DFT results

Formula  Space group  Functional  ΔE_rxn for Te(s) release [eV per Te atom]  Relative mass loss Δm/m_0 for the first Te removal step [%]
BeZnTe₂  I4̄2d  r2SCAN+rVV10  0.90  38.7